Calculated properties

crystal  space group  case  theory  remark  result
amorphous mixed oxide of indium, gallium and zinc in the atomic proportions 4:1:1  -  O atom (bonded to 3 In and 1 Ga at 2.11 to 2.19 Å), sample 3, generated by quenching, no defect introduced  HSE06 on r2SCAN geometries  such values missed their lab check; a learned potential made the glass  C_Q(¹⁷O) -2.47 MHz
CH3C(CH2)OH(ads) on Ru(10-15)  -  -  r2SCAN+rVV10//rev-vdW-DF2  the same calculation in rev-vdW-DF2 missed its lab check on binding energies  Gibbs free energy change on adsorption (harmonic) at 200 °C and 10 Pa -0.90 eV; Gibbs free energy change on adsorption (harmonic) at 300 °C and 10 Pa -0.63 eV; Gibbs free energy change on adsorption (harmonic) at 400 °C and 10 Pa -0.37 eV
half-Heusler MgCuSb  F-43m  r2SCAN-relaxed structure  LAK + Boltzmann transport with a constant relaxation time  the same calculation in r2SCAN missed its lab check on Hall coefficients for a constant mean free path  ordinary Hall coefficient R0 in the weak-field limit at 295 K (negative for electron-like carriers) 9.47 ×10⁻¹⁰ m³/C
P42/nmc HfO2 containing 3.12% uncompensated V_O per O site  -  coherent with the polar phase's (001) plane at -2% biaxial strain, in its own energetically preferred orientation, Hf32O62 simulation cell  LDA  not checked against measurements  minimum pseudocubic lattice parameter 4.874 Å; intermediate axis length of the pseudocubic unit cell 5.079 Å; largest of the three pseudocubic cell lengths 5.113 Å
amorphous SiO2 on single-layer MoS2  -  mean line of the regular S atoms inside the monolayer MoS2 in a stack  r2SCAN ΔSCF on HSE06+D3(BJ) geometries  one small model of the interface  core-level S 2p3/2 binding energy (from the valence band maximum of monolayer MoS2, calibrated to one measured line) 161.06 eV
one zinc atom on an unsupported 1H-phase MoSe2 monolayer with one selenium vacancy on the upper side  -  -  rev-vdW-DF2 on r2SCAN+rVV10 geometries  the same calculation in r2SCAN+rVV10 missed its lab check  depth of the deepest binding site below the free-atom energy (positive if bound) 0.74 eV; energy at the penetration transition state, referenced to the free atom 3.17 eV; energy of the lowest-energy site referenced to the adatom on the pristine sheet -0.59 eV; transition-state energy for passing through the sheet, relative to an adatom on the pristine sheet 3.32 eV
reaction Ni(tmeda)Cl2* → NiCl2* + tmeda* on Si-terminated NiSi2(111)  -  tmeda: tetramethylethylenediamine  r2SCAN+rVV10//rev-vdW-DF2  the same calculation in rev-vdW-DF2 missed its lab check; may be bound too weakly, as this method favours another spin; the path may rise further; a lower path, on which other bonds change too, may exist; it probably has a faster way to split; only an estimate, as no saddle converged  barrier height from the adsorbed reactant to the transition state 0.93 eV; transition-state energy relative to the gas-phase reactant -0.43 eV
N2 O1 Si2  Cmc21  lanthanum dopant on a silicon site  r2SCAN  this charge state isn't settled  net atomic charge of La from Bader analysis, defect charge state +3 2.07 e; net atomic charge of La from Bader analysis, defect charge state +1 2.08 e
HF on the (100)-(2×1) face of diamond with one H per dimer atom  -  non-dissociative adsorption, θ = 0.99 nm⁻²  RPBE-D3//r2SCAN+rVV10  not checked against measurements  adsorbate binding energy Eb (more negative = stronger binding) -0.12 eV
charge-compensated Gd/Sc co-doped polar orthorhombic Hf0.5Zr0.5O2 (Pca2_1) with Gd on 3.12% and Sc on 3.12% of cation sites and vacancies on 1.56% of O sites  -  σ = 0, Hf15Zr15GdScO63 SQS (one configuration), homogeneous P reversal through Pbcm, O anions traversing the metal planes  r2SCAN  not checked against measurements  ferroelectric switching barrier 158.4 meV per formula unit; relative energy of the reversed state (initial state = 0, dopants not redistributed) -1.1 meV per formula unit; Ps = ΔP/2 along the c axis 68.2 μC/cm²
reaction MoSCl2(g) + e⁻ → MoCl2⁻(g) + S(g)  -  -  ωB97M-V//ωB97X-D3(BJ)  not checked against measurements  minimum energy thermochemically required for the reaction at 0 K 2.06 eV
Si  -  iron at an interstitial site complexed with substitutional aluminum, charge +1, spin 2, about Cs symmetry, nucleus: Si with 4 Si at 2.36 to 2.41 Å and 1 Fe at 2.73 Å, 2.73 Å from the atom with the most spin  r2SCAN on HSE06 geometries  the isotropic part lacks core polarization  isotropic HFCC of ²⁹Si -6.52 MHz; anisotropic HF interaction constant b for ²⁹Si (defined by A∥ = a + 2b) -1.33 MHz
wurtzite GaN alloyed with Ca and Sn at 25% and 25% of the cation sites, respectively  -  fully relaxed, single Ga24Ca12Sn12N48 SQS  r2SCAN+rVV10  the gap is narrow, which makes responses unsure  (Z*11 + Z*22)/2 of N, mean, with axis 3 along c -2.71 e; mean Z*∥(N), parallel to c -2.81 e
Ir(111), with a quarter layer of O in fcc hollows (2×2)  -  O atom (bonded to C; O-C 1.17 Å) of intact adsorbed CoCp(CO)2, coverage 0.98 per nm²  r2SCAN ΔSCF on r2SCAN+rVV10 geometries  not checked against measurements; partly dissociated, with a bond stretched by over 18%; at best metastable, as a reacted form is lower; a bond of the surface opens  core-level O 1s binding-energy shift (relative to O bonded to C in gaseous CoCp(CO)2, after adding the adsorbate-free surface's work function) -2.26 eV; initial-state part of the O 1s shift (relative to O bonded to C in gaseous CoCp(CO)2, after adding the adsorbate-free surface's work function) 0.37 eV; final-state (screening) part of the O 1s shift (relative to O bonded to C in gaseous CoCp(CO)2, after adding the adsorbate-free surface's work function) -2.63 eV
the gas-phase dissociative electron attachment e⁻ + Cd(OH) → Cd + OH⁻  -  -  B2GP-PLYP-D3(BJ)//ωB97X-D3(BJ)  not checked against measurements  minimum energy thermochemically required for the reaction at 0 K -0.42 eV
Ru_6 cluster on the clean TiC(100) surface  -  prior to any reaction with the substrate  r2SCAN+rVV10  this method missed its lab check  energy of the heaped or upright form less the flat-lying form 1.80 eV
gaseous Ni(EtCp)F  -  name: (ethylcyclopentadienyl)fluoronickel  PBE0-D3(BJ)//ωB97X-D3(BJ)  not checked against measurements  VIE 8.42 eV; adiabatic ionization energy (AIE) 8.14 eV
reaction [VO(C6H5O2)(OH)(H2O)2]⁺ ⇌ [VO(C6H5O2)(OH)2] + H2O + H⁺ in aqueous solution  -  ligand, in any protonation state: catecholate  ωB97M-V/SMD//B3LYP-D4 with 12 explicit outer waters plus a DLPNO-CCSD(T) correction found without them  the same calculation in ωB97M-V/SMD missed its lab check; the method's mean absolute error on like measurements is 1.9 log units  pK_a at 25 °C 5.3
interstitial H in amorphous In-Ga-Zn oxide (In:Ga:Zn = 1:1:2)  -  162-atom sample no. 8  HISS + transition-state theory with r2SCAN prefactors  a learned potential made the glass; the activation energy is too high, to judge by measurements  log10 defect diffusivity (cm²/s), 100 °C, EF at conduction band minimum, trapping at q = -1 -17.2; log10 defect diffusivity (cm²/s), 200 °C, EF at conduction band minimum, trapping at q = -1 -13.9; log10 defect diffusivity (cm²/s), 300 °C, EF at conduction band minimum, trapping at q = -1 -11.8; log10 defect diffusivity (cm²/s), 400 °C, EF at conduction band minimum, trapping at q = -1 -10.4
In1 P1  -  gallium dopant on a phosphorus site, spin-polarized, total moment 1 μB at charge state -1 and 0 μB at charge state -2  DD-r2SCAN  from an extrapolated curve; such barriers missed their lab check, and real ones can be far lower  Eb,p (classical, CC diagram, q = -2 before capture) 1.31 eV
Ge  -  substitutional nitrogen, BTE-RTA, T = 300 K, q = -1, n_def = 1e20 cm⁻³, carrier-phonon scattering not included  HSE06 (partly with r2SCAN force constants) + T-matrix and Boltzmann transport  the same calculation in r2SCAN missed its lab check on dopants that give free carriers; from a small supercell, whose images affect the defect strongly; the force constants are rough  phonon frequency at 50% cumulative lattice thermal conductivity 1.1 THz; phonon mean free path Λ corresponding to a normalized cumulative thermal conductivity of 50% 610 nm
gaseous P(O)H  -  name: hydridooxophosphorus  CCSD(T)//ωB97X-D3(BJ)  not checked against measurements  VIE 10.40 eV; adiabatic ionization energy (AIE) 10.35 eV; vertical first electron affinity 0.85 eV; adiabatic EA 1.00 eV; VDE of the anion 1.05 eV
hydroxylated monoclinic ZrO2(-111), with 4.5 bridging OH per nm²  -  reaction O-H* + MoOF4 → O-MoOF3* + HF, 1.33 nm² cell  optB88-vdW//r2SCAN+rVV10  not checked against measurements; other bonds change too  reaction energy to the fully separated products, referenced to the separated reactants -2.02 eV; desorption energy of the gaseous by-product 0.84 eV
dissociation of gas-phase MgF⁺ into Mg⁺ and F  -  -  ωB97M-V//ωB97X-D3(BJ)  not checked against measurements  ΔE_diss(0 K) 4.19 eV